Simulation summary

Compound  Symmetry  Case  Theory  Remark  Defect formation energy [eV]
Cd3PbSSe3  Pmm2  v(Se)⁰ center (next to 3 Cd and 1 Pb), 32-atom cell, chemical potentials of the pure elements  PET-OMAD-S (machine-learned potential)  -  2.05
AuSrF4  I4/mcm  v(Sr)⁰ center, 24-atom cell, chemical potentials of the pure elements  r²SCAN+SOC  doubtful: it includes the strain energy of another functional's geometry  8.49
Cu2BeGeTe4  I-4  Ge(i)⁰ center, 40-atom cell, chemical potentials of the pure elements  AM05  doubtful: it includes the strain energy of another functional's geometry  1.34
Cd2MgSeTe2  C2  Li(i)⁰ center, 24-atom cell, chemical potentials of the pure elements  r2SCAN  -  -0.05
Al4Co  I4/mmm  Al(Co)⁰ center, 25-atom host supercell, Co-rich regime  HSE06  doubtful: it includes the strain energy of another functional's geometry  1.71
Cu3Au-type Ir3Sc  -  v(Sc)⁰ center, 32-atom host supercell, Sc-rich regime  PET-MAD-S 1.6 (machine-learned potential)  -  5.51
cubic double perovskite AlSr2SbO6  -  v(Sr)⁰ center, 40-atom cell, chemical potentials of the pure elements  MACE-MPA-0 (machine-learned potential)  -  7.97
TiHf4S4Se6  P3m1  v(S)⁰ center (site 1 of 4), 45-atom cell, chemical potentials of the pure elements  PET-OMat-S+D3(BJ) (machine-learned potential)  -  3.93
GaIn5Sb6  P2  v(In)⁰ center (site 3 of 3), 24-atom cell, chemical potentials of the pure elements  vdW-DF3-opt1  doubtful: it includes the strain energy of another functional's geometry  2.23
Ca2TiPd3Sb4  P-4m2  neutral Sb-on-Pd antisite (4-fold site), 30-atom cell, from the pure elements  r2SCAN  -  2.30
Ti3MoSi4  Cmc21  neutral Mo vacancy, 32-atom cell, from the pure elements  MS-PBEl  doubtful: it includes the strain energy of another functional's geometry  1.57
Hg7CdS3Te5  P1  v(Hg)⁰ center (site 4 of 7), 32-atom cell, chemical potentials of the pure elements  PBEsol+D3(BJ)  doubtful: it includes the strain energy of another functional's geometry  2.16
Ga4AuPt3Ba2  P-4m2  Au(i)⁰ center, 30-atom cell, chemical potentials of the pure elements  r2SCAN  -  0.93
Ni4Y2GeAs3  P-4m2  v(Ni)⁰ center (site 1 of 3), 30-atom cell, chemical potentials of the pure elements  PBEsol  -  0.83
ordered TiCl1.5Br1.5  P-62m  Cl(i)⁰ center, 24-atom cell, chemical potentials of the pure elements  HSE06+D3(BJ)  doubtful: it includes the strain energy of another functional's geometry  0.79
In2Al5As5Sb2  Cm  neutral In-on-Al antisite (site 2 of 5), 42-atom cell, from the pure elements  r2SCAN  -  0.45
TiGaCr3Se8  R3m  Se(i)⁰ center, 26-atom cell, chemical potentials of the pure elements  vdW-DF2  doubtful: it includes the strain energy of another functional's geometry  3.18
InAg2Zr  P4mm  In(Zr)⁰ center, 32-atom cell, chemical potentials of the pure elements  HSE06  doubtful: it includes the strain energy of another functional's geometry  -0.03
YGa6AlN8  P-42m  neutral Al-on-Ga antisite (site 2 of 3), 32-atom cell, from the pure elements  mBEEF  doubtful: it includes the strain energy of another functional's geometry  -1.91
Pd9MnCa2  P4/mmm  Pd(Ca)⁰ center, 24-atom cell, chemical potentials of the pure elements  MACE-MPA-0 (machine-learned potential)  -  2.13
Pt4HfSe10  P-3m1  Pt(i)⁰ center, 45-atom cell, chemical potentials of the pure elements  rVV10  -  0.99
MgPt4PdSb  P4/mmm  neutral Sb-on-Pt antisite, 28-atom cell, from the pure elements  r2SCAN  -  1.01
Cu3MgBa2As4  P-4m2  v(As)⁰ center (site 2 of 3), 30-atom cell, chemical potentials of the pure elements  r²SCAN+rVV10+SOC  doubtful: it includes the strain energy of another functional's geometry  0.98
La8AsP3Te4  R-3m  P(i)⁰ center, 32-atom cell, chemical potentials of the pure elements  SevenNet-0 (machine-learned potential)  -  0.81